Calculated properties

With r2SCAN shifted to the HSE06 gap, we obtain for monoclinic strontium iridium fluoride SrIrF6 [C2/m] a refractive index at long wavelengths of 1.67, an electronic permittivity of 2.80, a refractive index at 589 nm of 1.76, a birefringence at long wavelengths of 0.091, a birefringence at 589 nm of 0.111 and an onset of direct absorption at 1 per μm of 2.26 eV.
Calculations on monoclinic B8O [P21/m] with r2SCAN shifted to the HSE06 gap yield a refractive index at long wavelengths of 2.49, an electronic permittivity of 6.20, a refractive index at 589 nm of 2.57, a birefringence at long wavelengths of 0.013, a birefringence at 589 nm of 0.015 and a Abbe number of 26.
With r2SCAN+U shifted to the HSE06 gap, we obtain for triclinic actinium iron iridium oxide Ac2FeIrO8 [P-1] a refractive index at long wavelengths of 2.84, an electronic permittivity of 8.07, a refractive index at 589 nm of 3.08, a birefringence at long wavelengths of 0.500, a birefringence at 589 nm of 2.154 and an onset of direct absorption at 1 per μm of 1.42 eV.
With r2SCAN+rVV10 shifted to the HSE06 gap, we obtain for BaSr8As6 [R-3] a refractive index at long wavelengths of 2.75, an electronic permittivity of 7.55, a refractive index at 589 nm of 3.62, a birefringence at long wavelengths of 0.023, a birefringence at 589 nm of 0.477 and an onset of direct absorption at 1 per μm of 1.74 eV.
Calculations on rhombohedral barium strontium beryllium chloride BaSrBe2Cl8 [R-3] with r2SCAN+rVV10 shifted to the HSE06 gap yield a refractive index at long wavelengths of 1.73, an electronic permittivity of 3.00, a refractive index at 589 nm of 1.75, a birefringence at long wavelengths of 0.001, a birefringence at 589 nm of 0.001 and a Abbe number of 50.
Calculations on monoclinic C12H12N2O4 [Cc] with r2SCAN+rVV10 shifted to the HSE06 gap yield a refractive index at long wavelengths of 1.75, an electronic permittivity of 3.06, a refractive index at 589 nm of 1.79, a birefringence at long wavelengths of 0.285, a birefringence at 589 nm of 0.329 and a Abbe number of 22.
Calculations on orthorhombic AgK5O2Cl2 [Cmmm] with r2SCAN+rVV10 shifted to the HSE06 gap yield a refractive index at long wavelengths of 1.67, an electronic permittivity of 2.80, a refractive index at 589 nm of 1.71, a birefringence at long wavelengths of 0.067, a birefringence at 589 nm of 0.077 and a Abbe number of 27.
Calculations on Na5SrTaP4 [Cc] with r2SCAN shifted to the HSE06 gap yield a refractive index at long wavelengths of 2.51, an electronic permittivity of 6.31, a refractive index at 589 nm of 2.99, a birefringence at long wavelengths of 0.063, a birefringence at 589 nm of 0.077 and an onset of direct absorption at 1 per μm of 2.23 eV.
With r2SCAN+rVV10 shifted to the HSE06 gap, we obtain for hexagonal ScYH2Br4 [P-6m2] a refractive index at long wavelengths of 2.16, an electronic permittivity of 4.68, a refractive index at 589 nm of 2.25, a birefringence at long wavelengths of 0.105, a birefringence at 589 nm of 0.139 and a Abbe number of 18.
Calculations on monoclinic barium strontium antimonide Ba2Sr3Sb4 [P21/c] with r2SCAN+rVV10 shifted to the HSE06 gap yield a refractive index at long wavelengths of 3.13, an electronic permittivity of 9.78, a refractive index at 589 nm of 3.94, a birefringence at long wavelengths of 0.167, a birefringence at 589 nm of 0.335 and an onset of direct absorption at 1 per μm of 0.96 eV.
With r2SCAN+rVV10 shifted to the HSE06 gap, we obtain for C7H3KN2O6 [C2/c] a refractive index at long wavelengths of 1.77, an electronic permittivity of 3.12, a refractive index at 589 nm of 1.82, a birefringence at long wavelengths of 0.461, a birefringence at 589 nm of 0.520 and a Abbe number of 19.
With r2SCAN+U shifted to the HSE06 gap, we obtain for tetragonal iron niobium molybdenum oxide FeNbMoO6 [P42nm] a refractive index at long wavelengths of 2.57, an electronic permittivity of 6.59, a refractive index at 589 nm of 2.86, a birefringence at long wavelengths of 0.101, a birefringence at 589 nm of 0.148 and an onset of direct absorption at 1 per μm of 1.73 eV.
Calculations on monoclinic Li2SO4 with r2SCAN shifted to the HSE06 gap yield a refractive index at long wavelengths of 1.51, an electronic permittivity of 2.28, a refractive index at 589 nm of 1.52, a birefringence at long wavelengths of 0.007, a birefringence at 589 nm of 0.007 and a Abbe number of 89. Experiment gives it a refractive index of 1.465 (monoclinic, at 589 nm, 298 K) and a size of the birefringence of 0.01 (at 589 nm).
Calculations on TaNb2O7F [Cmmm] with r2SCAN shifted to the HSE06 gap yield a refractive index at long wavelengths of 2.27, an electronic permittivity of 5.15, a refractive index at 589 nm of 2.36, a birefringence at long wavelengths of 0.425, a birefringence at 589 nm of 0.517 and a Abbe number of 18.
With r2SCAN shifted to the HSE06 gap + SOC, we obtain for YBi15Ti12O48 [P1] a refractive index at long wavelengths of 2.40, an electronic permittivity of 5.75, a refractive index at 589 nm of 2.49, a birefringence at long wavelengths of 0.054, a birefringence at 589 nm of 0.065 and a Abbe number of 20.
With r2SCAN+U shifted to the HSE06 gap, we obtain for cubic zinc cobalt aluminum oxide ZnCoAl4O8 [F-43m] a refractive index at long wavelengths of 1.77, an electronic permittivity of 3.13, a refractive index at 589 nm of 1.79, a Abbe number of 58, an onset of direct absorption at 1 per μm of 5.14 eV and a theoretical onset above band gap of 0.17 eV.